| formula | system | theory | remark | Rice-Wang ΔW_sep per solute, solute retained on the cleaved NiAl surface (< 0 embrittling) [eV] | shift in the work of separation per unit interface area due to segregation, for cleavage leaving the solute on NiAl [J/m^2] |
|---|---|---|---|---|---|
| NiAl(110) / TaN(0001) (WC type, Ta-terminated) coincidence interface containing interstitial O | 1.51 nm² of interface per solute atom, surface cell ratio 13:20, relative rotation 16.1°, residual TaN strain 1.5% / -0.6% | r2SCAN | this method missed its lab check; an idealized interface, with no sites tried inside the TaN; the host has moments that may be an artifact; the conductor would break within itself first | -0.14 | -0.01 |